Simulation summary

Task: estimate the rSCAN result for nickel monosilicide (NiSi) in Cmmm (with the lattice vectors of TiSi).
Answer: DOS near E_F (about ±0.2 eV) 0.665 states/eV per atom and largest atomic spin magnetic moment 0.001 μ_B

Task: estimate the LDA result for V4P2O in P-6m2.
Answer: DOS near E_F (about ±0.2 eV) 1.170 states/eV per atom